Simulation summary

With DFT-PBE, we obtain for Ni1 Ru1 (space group P4/mmm) a density of states within about 0.2 eV of the Fermi level of 1.423 states/eV per atom.